Calculated properties

## an O vacancy near the interface of amorphous Al2O3 on amorphous InGa3Zn2O8, 5.2 Å into the amorphous Al2O3 from interface 1, total charge +2, reaction: H in the O vacancy + H on a nearby anion → the vacancy + H2
r²SCAN results
remark: one path at one site in one model; the H2 is bound to the site; the reactants have a lower arrangement; not checked against measurements
activation barrier in the forward direction: 1.07 eV

## MoSi2, (4 3 -1) surface, C11b structure, unreconstructed, vicinal to (110), third lowest-energy edge termination in PBEsol at midway chemical potentials, whose least coordinated atom is Mo with 5 neighbours, with 1 fewer Si atom per period than the crystal and its terraces would have
RPBE on rescaled PBEsol geometries results
remark: not checked against measurements
surface formation energy (chemical potentials midway between the pure elements' limits): 2.32 J m-2

## (101)-oriented SiO2 in the alpha-cristobalite phase with 4.9 surface F atoms per nm², etch step (*O)3SiF + Cl(g) → (*O)2SiClF + *O• (Cl• breaking the Si-O back bond, from the Si side), 1.63 nm² cell
transition-state theory on r2SCAN+rVV10 results
remark: this method missed its lab check on barriers; a lower path may exist; semilocal DFT tends to lower or remove radicals' barriers; without the halogen atom's spin-orbit coupling
log10 of the elementary-step rate per free surface site in s⁻¹ from the gas at p = 1 Torr and T = 25 °C: -15.0
log10 of the elementary-step rate per free surface site in s⁻¹ from the gas at p = 1 Torr and T = 250 °C: -6.7
log10 of the elementary-step rate per free surface site in s⁻¹ from the gas at p = 1 Torr and T = 600 °C: -2.1

## silicon-rich a-SiN:H ([H] = 13 at.%, cell composition Si52N56H16), reaction Si-N + H2 → Si-H + H-N of one molecule with one Si-N bond, at one 1.79 Å bond picked for a low transition state, with the attacked Si bonded to 2 N and 2 Si, and the leaving N to 3 Si at angles of 112° and 115° to the bond, in the product
r2SCAN+rVV10 results
remark: the glass is a bond-switching model; the attacked bond doesn't fully break
internuclear distance r between the attacked silicon and the leaving nitrogen: 2.07 Å
Si···H separation of the attacked centre and the guest molecule's attacking atom: 1.56 Å
interatomic distance between the reacting molecule's attacking H and the migrating H: 1.88 Å
r(leaving N···transferred H): 1.03 Å

## Ru(0001) with 1.0 O per nm² on its terrace, etch step *Ru + *O → RuO(g) (the Ru is an adatom, and takes O from the terrace), 1.01 nm² cell
r2SCAN+rVV10 results
remark: not checked against measurements
energy barrier: 0.43 eV
barrier for the reverse step, starting from the adsorbed products: 0.11 eV

## clean Pt(111), one impact of a neutral 6.8 eV Xe atom, incident at 45° from the normal, on a line that passes 0.89 Å from Pt at the top and 1.11 Å from Pt at the top, slab at 0 K, depths below the host's highest atom, negative above it
r2SCAN molecular dynamics results
remark: one trajectory, not a mean
projectile depth d(t = 118.7 fs): -1.94 Å
projectile depth d(t = 141.7 fs): -2.06 Å
projectile depth d(t = 200.7 fs): -2.90 Å
projectile depth d(t = 229.4 fs): -3.36 Å
projectile depth d(t = 258.1 fs): -3.80 Å
projectile depth d(t = 315.9 fs): -4.69 Å

## amorphous Ga-Zn oxide (Ga:Zn = 1:5), O atom (of a hydroxyl; neighbours Zn at 1.99 Å (which has 4 O), Zn at 2.09 Å (4 O), Zn at 2.10 Å (4 O); H at 0.968 Å; 0.97 Å from the defect) at interstitial H (charge +1; as a hydroxyl; nearest metals Zn at 2.4 Å, Zn at 2.6 Å, Zn at 2.6 Å, Zn at 3.0 Å and Ga at 3.0 Å)
r²SCAN results
remark: such values missed their lab check; a learned potential made the glass
electric quadrupole coupling constant C_Q of the O-17 nucleus: -6.68 MHz
EFG tensor asymmetry: 0.13

## gaseous ScBr2Cl
ωB97X-D3(BJ) results
electric dipole moment: 0.03 D

## clean Si(001)-(2×1) surface, band of the symmetric Si-H stretch of SiH3 bonded to Si (one mode per cell) at the reacting site after the step SiH4(g) → SiH3* + H* (at the two atoms of one dimer (bare Si and bare Si)), 2.4 nm² cell
GGA-PBEsol results
remark: the product may have lower forms
d_avg of the bonds involved in the stretching mode: 1.500 Å

## wurtzite GaN alloyed with Sb at 4.17% of the cation sites, stress-free, one quasi-random Ga46Sb2N48 cell, uniform polarization reversal through the layered hexagonal structure
r²SCAN results
remark: not checked against measurements
E_reversed − E_initial (dopants fixed in place): 0.0 meV per formula unit
spontaneous polarization Ps (half the switched charge along c): 128.0 μC cm⁻²

## aqueous equilibrium [Bi(NH3)3(H2O)3]³⁺ + NH3 + H2O ⇌ [Bi(NH3)4(H2O)4]³⁺
PBE0-D3(BJ)/SMD//B3LYP-D4 with no outer waters results
remark: the same calculation in ωB97M-V/SMD missed its lab check; the method's mean absolute error on like measurements is 8.8 log units
decadic logarithm of the complexation constant at 25 °C: 2.9

## polar orthorhombic (Pca21) ZrO2 with Ce on 6.25% of the cation sites, (001) film at +2% biaxial strain, one quasi-random Zr30Ce2O64 cell
r2SCAN+rVV10 results
remark: not checked against measurements
cell length a: 5.394 Å
lattice parameter b: 5.189 Å
c-axis lattice parameter: 5.050 Å

## gas-phase dissociation HfMeF3⁺ → HfF3 + CH3⁺
ωB97M-V//ωB97X-D3(BJ) results
remark: not checked against measurements
dissociation energy (T = 0 K): 3.20 eV

## the third transition state in the aqueous cleavage of the B-O bond of B(OH)2-OSi(OH)3 (a cluster model of borosilicate glass) by H3PO4, 2 further explicit waters, etchant at 1 mol/L, associative path; at this point: B-O breaks
B3LYP-D4/C-PCM results
d(B–O) for the bond to the leaving group: 1.796 Å
imag. freq. (abs. value): 93 cm-1

## Cl + Pt system (two neutral atoms in free space), lowest electronic state found, head-on collision, by centre-of-mass energy
scalar-relativistic PBE0 results
remark: not checked against measurements; lacks spin-orbit coupling, which matters here
distance of closest approach r0 at E = 1 eV: 1.681 Å
distance of closest approach r0 at E = 3 eV: 1.621 Å
distance of closest approach r0 at E = 10 eV: 1.487 Å
distance of closest approach r0 at E = 30 eV: 1.301 Å
distance of closest approach r0 at E = 100 eV: 1.058 Å

## a-GaZnO (Ga:Zn = 1:1), O atom (bonded to 1 Ga and 2 Zn; 3.17 Å from the defect) at an O vacancy (charge 0; the missing O was bonded to 1 Ga and 2 Zn; nearest metals Ga at 1.4 Å, Zn at 1.6 Å, Zn at 2.2 Å, Ga at 3.1 Å and Ga at 3.5 Å)
HSE06 on r2SCAN geometries results
remark: such values missed their lab check; a learned potential made the glass
electric quadrupole coupling constant C_Q of the O-17 nucleus: 4.42 MHz

## SiH2 adsorbed on CoSi2(110) exposing both Co and Si atoms
RPBE//rev-vdW-DF2 results
remark: the same calculation in rev-vdW-DF2 missed its lab check
formation energy with SiH4(g) and H2(g) as reference states: -0.38 eV

## Al7ScN8 in Cm, #8, Mo at the Sc position (Mo_Sc), an ordered alloy
HSE results
nearest-neighbour distance dNN of Mo (neighbour: N), charge +3: 1.85 Å
off-center displacement of Mo (charge state +3): 0.02 Å
nearest-neighbour distance dNN of Mo (neighbour: N), charge +2: 1.88 Å
off-center displacement of Mo (charge state +2): 0.04 Å
nearest-neighbour distance dNN of Mo (neighbour: N), charge +1: 1.95 Å
off-center displacement of Mo (charge state +1): 0.09 Å

## reaction H2* → 2 H* on Mo(110) precovered with 2.3 PhEt per nm², 1.75 nm² cell, PhEt: ethylbenzene
harmonic transition-state theory on RPBE//rev-vdW-DF2 results
remark: it may split as it lands
log10 of the forward rate coefficient in s⁻¹ at 200 °C: 13.0
log10 of the forward rate coefficient in s⁻¹ at 300 °C: 13.1
log10 of the forward rate coefficient in s⁻¹ at 400 °C: 13.1

## ligand-transfer intermediate in the gas-phase reaction WOF4 + AlH3 → WH(O)F3 + AlH2F, singlet, with both the old and the new bonds
ωB97M-V//ωB97X-D3(BJ) (ωB97X-V for some structures) results
remark: not checked against measurements
ΔH_298 with respect to the isolated reactants: -127.7 kJ mol⁻¹

## gas-phase dissociative electron attachment e⁻ + GeEtCl2 → GeEtCl⁻ + Cl
ωB97M-V//ωB97X-D3(BJ) results
remark: not checked against measurements
0 K thermochemical limit for the reaction: 1.62 eV

## Ni3Si in Pm-3m, #221, (111) SISF, with a shift of 1/3[-1-12]
RPBE on r2SCAN geometries results
remark: the same calculation in r2SCAN missed its lab check
fault energy per unit area: 377 mJ/m²

## ZrO2:Ti (6.25 cat%) in the monoclinic P21/c phase, clamped to the polar phase's (001) plane at 0% biaxial strain, in its own lowest orientation, one quasi-random Zr30Ti2O64 cell
r2SCAN+rVV10 results
remark: not checked against measurements
shortest cell edge in the pseudocubic setting: 5.040 Å
bpc (apc ≤ bpc ≤ cpc): 5.252 Å
longest pseudocubic lattice parameter: 5.264 Å

## SiMe3(NMe2) adsorbed on fluorinated rutile TiO2(110), with 5.2 terminal F and 5.2 bridging F per nm², coverage 0.87 per nm², intact
r2SCAN+rVV10 results
remark: the gap nearly closes, so it's sensitive to the cell and method; the surface is metastable, as it has a lower form
closest nonbonded contact between adsorbate H and surface Ti: 3.27 Å
largest Δr(Si–N) upon adsorption: 0.055 Å
largest Δr(Si–C) upon adsorption: -0.017 Å
largest Δr(C–H) upon adsorption: -0.011 Å